Simulation summary

gaseous Hdmae, name: 2-dimethylaminoethanol / ωB97X-D3(BJ) / shortest C–H bond distance 1.099 Å / maximum bond length d_max(C–H) 1.112 Å / shortest C–N bond distance 1.455 Å / maximum bond length d_max(C–N) 1.462 Å / d(C–C) 1.526 Å / C–O bond length 1.415 Å
gaseous Et2S2⁻, doublet, anion of: diethyl disulfide / ωB97X-D3(BJ) / shortest C–H bond distance 1.101 Å / maximum bond length d_max(C–H) 1.107 Å / d(C–C) 1.527 Å / C–S bond length 1.808 Å / S–S distance 2.733 Å
gaseous c-C6H12⁺, doublet, cation of: cyclohexane / ωB97X-D3(BJ) / shortest C–H bond distance 1.099 Å / maximum bond length d_max(C–H) 1.125 Å / shortest C–C bond length 1.493 Å / longest C–C bond 1.688 Å
gaseous iPr, name: isopropyl radical / ωB97X-D3(BJ) / shortest C–H bond distance 1.084 Å / maximum bond length d_max(C–H) 1.102 Å / d(C–C) 1.489 Å
gaseous isoprene⁺, doublet, cation of: 2-methyl-1,3-butadiene / ωB97X-D3(BJ) / shortest C–H bond distance 1.095 Å / maximum bond length d_max(C–H) 1.102 Å / shortest C–C bond length 1.379 Å / longest C–C bond 1.498 Å
gaseous iPr-fmd⁻, singlet, anion of: the neutral radical of the N,N'-diisopropylformamidinato ligand / ωB97X-D3(BJ) / shortest C–H bond distance 1.100 Å / maximum bond length d_max(C–H) 1.118 Å / shortest C–C bond length 1.532 Å / longest C–C bond 1.537 Å / shortest C–N bond distance 1.317 Å / maximum bond length d_max(C–N) 1.452 Å
gaseous iPr-fmd, name: the neutral radical of the N,N'-diisopropylformamidinato ligand / ωB97X-D3(BJ) / shortest C–H bond distance 1.100 Å / maximum bond length d_max(C–H) 1.109 Å / shortest C–C bond length 1.528 Å / longest C–C bond 1.534 Å / shortest C–N bond distance 1.314 Å / maximum bond length d_max(C–N) 1.457 Å
gaseous PhOMe, name: anisole / ωB97X-D3(BJ) / shortest C–H bond distance 1.091 Å / maximum bond length d_max(C–H) 1.104 Å / shortest C–O bond distance 1.366 Å / maximum bond length d_max(C–O) 1.415 Å / shortest C–C bond length 1.390 Å / longest C–C bond 1.403 Å
gaseous Et2O, name: diethyl ether / ωB97X-D3(BJ) / shortest C–H bond distance 1.101 Å / maximum bond length d_max(C–H) 1.109 Å / d(C–C) 1.517 Å / C–O bond length 1.414 Å
gaseous CF3CF2CH3⁺, doublet, cation of: 1,1,1,2,2-pentafluoropropane / ωB97X-D3(BJ) / shortest C–H bond distance 1.089 Å / maximum bond length d_max(C–H) 1.100 Å / shortest C–C bond length 1.481 Å / longest C–C bond 2.116 Å / C–F bond length 1.287 Å
gaseous guan, name: the neutral radical of the N,N'-diisopropyl-2-dimethylamidoguanidinato ligand / ωB97X-D3(BJ) / shortest C–H bond distance 1.097 Å / maximum bond length d_max(C–H) 1.106 Å / shortest C–C bond length 1.528 Å / longest C–C bond 1.533 Å / shortest C–N bond distance 1.323 Å / maximum bond length d_max(C–N) 1.460 Å
gaseous NMe3, name: trimethylamine / ωB97X-D3(BJ) / shortest C–H bond distance 1.101 Å / maximum bond length d_max(C–H) 1.113 Å / C–N bond length 1.452 Å